DFT results

Ca₂PH [P3̄m1, no. 164] by r²SCAN → ΔE_f -0.82 eV atom⁻¹
K6B2Sb2AsP [P1] by r²SCAN → ΔE_f -0.43 eV atom⁻¹
CaMgPd₂Zn [I4̄m2, no. 119] by GGA-PBEsol → ΔE_f -0.53 eV atom⁻¹
AlHfPtPd [F4̄3m, no. 216] by optB88-vdW (remark: doubtful: it includes the strain energy of another functional's geometry) → ΔE_f -1.01 eV atom⁻¹
YScRhNi [F-43m] by SevenNet-l3i5 (machine-learned potential) → ΔE_f -0.66 eV atom⁻¹
Sc₂SbSe [R3̄m, no. 166] by mBEEF → ΔE_f -1.34 eV atom⁻¹
Zr₂TaN₃ [Immm, no. 71] by r²SCAN-L → ΔE_f -1.57 eV atom⁻¹
SrIn₂H₂ [P3̄m1, no. 164] by PET-OMat-S (machine-learned potential) → ΔE_f -0.26 eV atom⁻¹
D019 WIr₃ [P6₃/mmc, no. 194] by RPA@r²SCAN → ΔE_f -0.35 eV atom⁻¹
HfAuIn [F4̄3m, no. 216] by SCAN → ΔE_f -0.71 eV atom⁻¹
L11 PdPt by PET-MAD-S 1.6 (machine-learned potential) → ΔE_f -0.07 eV atom⁻¹
AgScSiSe₄ [I4̄, no. 82] by GGA-PBEsol → ΔE_f -0.70 eV atom⁻¹
LaPd3Si [P4mm] by revTPSS (remark: doubtful: it includes the strain energy of another functional's geometry) → ΔE_f -0.85 eV atom⁻¹
In₃AlSbP₃ [Pm, no. 6] by LDA (remark: doubtful: it includes the strain energy of another functional's geometry) → ΔE_f -0.20 eV atom⁻¹
K₂Li₂PtO₄ [C2/m, no. 12] by r²SCAN → ΔE_f -1.50 eV atom⁻¹
BaSe3 [Cmcm] by PET-OMAD-S (machine-learned potential) → ΔE_f -0.98 eV atom⁻¹